## LaY2IrO7 (space group Cmcm)
HISS results
largest local spin magnetic moment μ_spin: 1.159 Bohr magnetons